Computed values

compound; system; functional; remark; result
Cu2O(100) with 5.6 bridging OH per 100 Å² (model for the native oxide on copper); "MoCl5 adsorbed on a full inhibitor layer of aniline (bound by aniline + OH* → C6H6N* + H2O; 4.2 per nm²), less one molecule per cell,, simulation cell cross-section 1.43 nm²"; transition-state theory on rev-vdW-DF2//r²SCAN+rVV10; "not checked against measurements; the adsorbed precursor is ionized, so this holds only at about one per cell; with estimated vibrations"; "Arrhenius activation energy Ea,des for desorption of the intact molecule, T = 400 °C 1.27 eV; common logarithm of k_des in s⁻¹ for the molecularly adsorbed species leaving intact at 250 °C 4.0; common logarithm of k_des in s⁻¹ for the molecularly adsorbed species leaving intact at 400 °C 6.8; common logarithm of k_des in s⁻¹ for the molecularly adsorbed species leaving intact at 550 °C 8.5"
amorphous Al2O3 film surface with an areal OH density of 7.2/nm²; SiH3Cl adsorbed, simulation cell cross-section 1.11 nm²; transition-state theory on ωB97M-V//r²SCAN+rVV10; "not checked against measurements; includes a surface proton's move; one patch of a glass that a learned potential made; the slab has a lower form"; "Arrhenius activation energy Ea,des for desorption of the intact molecule, T = 250 °C 0.95 eV; common logarithm of k_des in s⁻¹ for the molecularly adsorbed species leaving intact at 150 °C 5.7; common logarithm of k_des in s⁻¹ for the molecularly adsorbed species leaving intact at 250 °C 7.9; common logarithm of k_des in s⁻¹ for the molecularly adsorbed species leaving intact at 350 °C 9.3; common logarithm of k_des in s⁻¹ for the molecularly adsorbed species leaving intact at 450 °C 10.4"
(101) face of α-cristobalite (SiO2) bearing 4.9 single silanol groups per square nanometer; "MoO2Cl2 adsorbed on a full inhibitor layer of (dimethylamino)trimethylsilane (bound by SiMe3(NMe2) + H* → SiC3H9* + C2H7N; 2.5 per nm²), less one molecule per cell,, simulation cell cross-section 1.63 nm²"; transition-state theory on r²SCAN+rVV10; "not checked against measurements; with estimated vibrations"; "Arrhenius activation energy Ea,des for desorption of the intact molecule, T = 400 °C 0.77 eV; log10 of the pre-exponential for desorption of the adsorbed molecule without reaction, in s⁻¹, at 400 °C 18.1; common logarithm of k_des in s⁻¹ for the molecularly adsorbed species leaving intact at 250 °C 10.7; common logarithm of k_des in s⁻¹ for the molecularly adsorbed species leaving intact at 400 °C 12.4"
a-Si2N2O (NH2: 1.7 nm⁻², OH: 3.4 nm⁻², NH: 3.4 nm⁻²); PH3 adsorbed, simulation cell cross-section 1.18 nm²; transition-state theory on optB88-vdW//r²SCAN+rVV10; "not checked against measurements; one patch of a glass that a learned potential made; the slab has a lower form"; "Arrhenius activation energy Ea,des for desorption of the intact molecule, T = 250 °C 0.27 eV; common logarithm of k_des in s⁻¹ for the molecularly adsorbed species leaving intact at 150 °C 11.1; common logarithm of k_des in s⁻¹ for the molecularly adsorbed species leaving intact at 250 °C 11.8; common logarithm of k_des in s⁻¹ for the molecularly adsorbed species leaving intact at 350 °C 12.2; common logarithm of k_des in s⁻¹ for the molecularly adsorbed species leaving intact at 450 °C 12.4"
amorphous Ta2O5 film surface with an areal OH density of 4.7/nm²; "MoO2Cl2 adsorbed on a full inhibitor layer of trimethoxy(propyl)silane (bound by Si(nPr)(OMe)3 + H* → SiC5H13O2* + CH4O; 1.6 per nm²), less one molecule per cell,, simulation cell cross-section 1.27 nm²"; transition-state theory on optB88-vdW//r²SCAN+rVV10; "not checked against measurements; one patch of a glass that a learned potential made; the slab has a lower form; with estimated vibrations"; "Arrhenius activation energy Ea,des for desorption of the intact molecule, T = 400 °C 1.15 eV; common logarithm of k_des in s⁻¹ for the molecularly adsorbed species leaving intact at 250 °C 6.7; common logarithm of k_des in s⁻¹ for the molecularly adsorbed species leaving intact at 400 °C 9.2; common logarithm of k_des in s⁻¹ for the molecularly adsorbed species leaving intact at 550 °C 10.7"
clean (110) facet of W; "ZrCl4 adsorbed on a full inhibitor layer of butanethiol (bound by BuSH → C4H9* + S* + ½ H2; 2.7 per nm²), simulation cell cross-section 1.48 nm²"; transition-state theory on rev-vdW-DF2//r²SCAN+rVV10; "not checked against measurements; with estimated vibrations"; "Arrhenius activation energy Ea,des for desorption of the intact molecule, T = 250 °C 0.75 eV; common logarithm of k_des in s⁻¹ for the molecularly adsorbed species leaving intact at 150 °C 8.7; common logarithm of k_des in s⁻¹ for the molecularly adsorbed species leaving intact at 250 °C 10.5; common logarithm of k_des in s⁻¹ for the molecularly adsorbed species leaving intact at 350 °C 11.6"
clean (110) facet of Mo; "MoOCl4 adsorbed on a full inhibitor layer of butanal (bound by butanal → C4H7O* + ½ H2; 5.9 per nm²), less one molecule per cell,, simulation cell cross-section 1.54 nm²"; transition-state theory on rev-vdW-DF2//r²SCAN+rVV10; "not checked against measurements; it binds more strongly between the inhibitors; the adsorbed precursor is ionized, so this holds only at about one per cell; with estimated vibrations"; "Arrhenius activation energy Ea,des for desorption of the intact molecule, T = 400 °C 1.42 eV; common logarithm of k_des in s⁻¹ for the molecularly adsorbed species leaving intact at 250 °C 2.8; common logarithm of k_des in s⁻¹ for the molecularly adsorbed species leaving intact at 400 °C 5.9; common logarithm of k_des in s⁻¹ for the molecularly adsorbed species leaving intact at 550 °C 7.8"
clean (0001) facet of Ru; "tris(dimethylamino)silane adsorbed on a full inhibitor layer of aniline (bound by aniline → C6H6N* + ½ H2; 1.9 per nm²), simulation cell cross-section 1.57 nm²"; transition-state theory on rev-vdW-DF2//r²SCAN+rVV10; "not checked against measurements; with estimated vibrations"; "Arrhenius activation energy Ea,des for desorption of the intact molecule, T = 250 °C 0.68 eV; common logarithm of k_des in s⁻¹ for the molecularly adsorbed species leaving intact at 150 °C 10.2; common logarithm of k_des in s⁻¹ for the molecularly adsorbed species leaving intact at 250 °C 11.8; common logarithm of k_des in s⁻¹ for the molecularly adsorbed species leaving intact at 350 °C 12.8"
clean (111) facet of Cu; "HfCl4 adsorbed on a full inhibitor layer of acetylacetone (enol) (bound by Hacac → C5H7O2* + ½ H2; 2.7 per nm²), simulation cell cross-section 1.48 nm²"; transition-state theory on optB88-vdW//r²SCAN+rVV10; "not checked against measurements; the inhibitors move aside, over an unknown barrier; with estimated vibrations"; "Arrhenius activation energy Ea,des for desorption of the intact molecule, T = 250 °C 1.79 eV; common logarithm of k_des in s⁻¹ for the molecularly adsorbed species leaving intact at 150 °C -4.5; common logarithm of k_des in s⁻¹ for the molecularly adsorbed species leaving intact at 250 °C -0.4; common logarithm of k_des in s⁻¹ for the molecularly adsorbed species leaving intact at 350 °C 2.3"
amorphous TiO2 film surface with an areal OH density of 4.1/nm²; "TiCl4 adsorbed on a full inhibitor layer of butanethiol (bound by BuSH + OH* → C4H9S* + H2O; 2.7 per nm²), less one molecule per cell,, simulation cell cross-section 1.46 nm²"; transition-state theory on rev-vdW-DF2//r²SCAN+rVV10; "not checked against measurements; one patch of a glass that a learned potential made; with estimated vibrations"; "Arrhenius activation energy Ea,des for desorption of the intact molecule, T = 250 °C 1.26 eV; common logarithm of k_des in s⁻¹ for the molecularly adsorbed species leaving intact at 150 °C 2.0; common logarithm of k_des in s⁻¹ for the molecularly adsorbed species leaving intact at 250 °C 4.9; common logarithm of k_des in s⁻¹ for the molecularly adsorbed species leaving intact at 350 °C 6.9"
clean (0001) facet of Co; "tetrakis(dimethylamido)hafnium adsorbed on a full inhibitor layer of aniline (bound by aniline → C6H6N* + ½ H2; 2.0 per nm²), simulation cell cross-section 1.47 nm²"; transition-state theory on r²SCAN+rVV10; "not checked against measurements; the inhibitors move aside, over an unknown barrier; with estimated vibrations"; "Arrhenius activation energy Ea,des for desorption of the intact molecule, T = 250 °C 0.76 eV; log10 of the pre-exponential for desorption of the adsorbed molecule without reaction, in s⁻¹, at 250 °C 19.1; common logarithm of k_des in s⁻¹ for the molecularly adsorbed species leaving intact at 150 °C 10.0; common logarithm of k_des in s⁻¹ for the molecularly adsorbed species leaving intact at 250 °C 11.8; common logarithm of k_des in s⁻¹ for the molecularly adsorbed species leaving intact at 350 °C 12.9"
clean TiN (100) facet; "MoCl5 adsorbed on a full inhibitor layer of 1-hexyne (bound by BuCCH → C6H9* + ½ H2; 5.6 per nm²), less one molecule per cell,, simulation cell cross-section 1.78 nm²"; transition-state theory on rev-vdW-DF2//r²SCAN+rVV10; "not checked against measurements; the adsorbed precursor is ionized, so this holds only at about one per cell; with estimated vibrations"; "Arrhenius activation energy Ea,des for desorption of the intact molecule, T = 400 °C 1.14 eV; common logarithm of k_des in s⁻¹ for the molecularly adsorbed species leaving intact at 250 °C 5.8; common logarithm of k_des in s⁻¹ for the molecularly adsorbed species leaving intact at 400 °C 8.3; common logarithm of k_des in s⁻¹ for the molecularly adsorbed species leaving intact at 550 °C 9.8"
θ-TaN(0001), with a full layer of NH in the places of the next N; HfCl4 adsorbed, simulation cell cross-section 0.89 nm²; transition-state theory on r²SCAN+rVV10; "not checked against measurements; its electronic state is in doubt"; "Arrhenius activation energy Ea,des for desorption of the intact molecule, T = 250 °C 1.44 eV; log10 of the pre-exponential for desorption of the adsorbed molecule without reaction, in s⁻¹, at 250 °C 17.6; common logarithm of k_des in s⁻¹ for the molecularly adsorbed species leaving intact at 150 °C 0.4; common logarithm of k_des in s⁻¹ for the molecularly adsorbed species leaving intact at 250 °C 3.7; common logarithm of k_des in s⁻¹ for the molecularly adsorbed species leaving intact at 350 °C 5.9; common logarithm of k_des in s⁻¹ for the molecularly adsorbed species leaving intact at 450 °C 7.5"
amorphous Si3N4 with surface densities of 4.3 NH2 and 4.3 NH per nm²; C6H6 adsorbed, simulation cell cross-section 1.16 nm²; transition-state theory on HSE06-D3(BJ)//r²SCAN+rVV10; "not checked against measurements; one patch of a glass that a learned potential made; the slab has a lower form"; "Arrhenius activation energy Ea,des for desorption of the intact molecule, T = 250 °C 0.52 eV; common logarithm of k_des in s⁻¹ for the molecularly adsorbed species leaving intact at 150 °C 8.8; common logarithm of k_des in s⁻¹ for the molecularly adsorbed species leaving intact at 250 °C 10.0; common logarithm of k_des in s⁻¹ for the molecularly adsorbed species leaving intact at 350 °C 10.8; common logarithm of k_des in s⁻¹ for the molecularly adsorbed species leaving intact at 450 °C 11.3"
amorphous HfO2 film surface with an areal OH density of 6.7/nm²; "MoO2Cl2 adsorbed on a full inhibitor layer of butanethiol (bound by BuSH + OH* → C4H9S* + H2O; 3.3 per nm²), less one molecule per cell,, simulation cell cross-section 1.19 nm²"; transition-state theory on rev-vdW-DF2//r²SCAN+rVV10; "not checked against measurements; one patch of a glass that a learned potential made; with estimated vibrations"; "Arrhenius activation energy Ea,des for desorption of the intact molecule, T = 400 °C 0.99 eV; common logarithm of k_des in s⁻¹ for the molecularly adsorbed species leaving intact at 250 °C 8.7; common logarithm of k_des in s⁻¹ for the molecularly adsorbed species leaving intact at 400 °C 10.9; common logarithm of k_des in s⁻¹ for the molecularly adsorbed species leaving intact at 550 °C 12.2"
bare C54-TiSi2(001); trichloro(cyclopentadienyl)hafnium adsorbed, 1.57 nm² cell; transition-state theory on r²SCAN+rVV10; "not checked against measurements; includes a rearrangement of the surface; the slab has a lower form"; "Arrhenius activation energy Ea,des for desorption of the intact molecule, T = 250 °C 2.88 eV; log10 of the pre-exponential for desorption of the adsorbed molecule without reaction, in s⁻¹, at 250 °C 19.4; common logarithm of k_des in s⁻¹ for the molecularly adsorbed species leaving intact at 150 °C -15.0; common logarithm of k_des in s⁻¹ for the molecularly adsorbed species leaving intact at 250 °C -8.4; common logarithm of k_des in s⁻¹ for the molecularly adsorbed species leaving intact at 350 °C -4.0; common logarithm of k_des in s⁻¹ for the molecularly adsorbed species leaving intact at 450 °C -0.8"
bare Pt(111); tetrakis(tert-butoxo)hafnium adsorbed, 1.67 nm² cell; transition-state theory on r²SCAN+rVV10; its electronic state is in doubt; "Arrhenius activation energy Ea,des for desorption of the intact molecule, T = 250 °C 2.82 eV; log10 of the pre-exponential for desorption of the adsorbed molecule without reaction, in s⁻¹, at 250 °C 22.3; common logarithm of k_des in s⁻¹ for the molecularly adsorbed species leaving intact at 150 °C -11.3; common logarithm of k_des in s⁻¹ for the molecularly adsorbed species leaving intact at 250 °C -4.8; common logarithm of k_des in s⁻¹ for the molecularly adsorbed species leaving intact at 350 °C -0.5; common logarithm of k_des in s⁻¹ for the molecularly adsorbed species leaving intact at 450 °C 2.6"